First-principles data

Compound, System, Functional, Remark, Result
"S-covered Ir(100) at a coverage of 10.2 S atoms/nm², starting from the clean surface", "reaction H2S(g) → S(surface) + H2(g), 1.18 nm² supercell", rev-vdW-DF2//r²SCAN+rVV10, r2SCAN+rVV10 missed its lab check, mean energy of reaction for building up this coverage from zero -1.67 eV
"initially bare Pd(111), after adsorbing 11.4 F per nm²", "reaction HF(g) → F(surface) + 1/2 H2(g), 0.79 nm² cell", r²SCAN+rVV10, "this method missed its lab check; a rebuilt layer, which a real surface needn't reach; its electronic state is in doubt; r2SCAN+rVV10's magnetism here may be an artefact", mean energy of reaction for building up this coverage from zero 0.53 eV
"Cl-covered AlN(10-10) at a coverage of 8.6 Cl atoms/nm², starting from the clean surface", "reaction 1/2 Cl2(g) → Cl(surface), 0.93 nm² supercell", r²SCAN+rVV10, "not checked against measurements; a rebuilt layer, which a real surface needn't reach", mean energy of reaction for building up this coverage from zero -1.98 eV; interval-averaged reaction energy (coverage from 6.5/nm² to the current coverage) -0.86 eV
"GaN(0001) with every outermost Ga singly capped (OH:H2O = 3:1), following OH → Br ligand exchange at 8.6 nm⁻²", "reaction OH(surface) + 1/2 Br2(g) → Br(surface) + 1/2 O2(g) + 1/2 H2(g), 1.05 nm² supercell", r²SCAN+rVV10, "not checked against measurements; a rebuilt layer, which a real surface needn't reach; the polar slab has an unscreened field; the starting surface has a lower form", mean energy of reaction for building up this coverage from zero 1.62 eV